First-principles data

With r2SCAN, we obtain for an O vacancy with added 2 H near the interface of amorphous Al2O3 on amorphous SiO2 (1.2 Å into the amorphous Al2O3 from interface 1) (remark: one site in one model; a nearby site is lower; a lower state of another sort isn't counted; the same calculation in HSE06 missed its lab check) a (+2/0) charge transition level above the VBM of amorphous Al2O3 of 2.23 eV.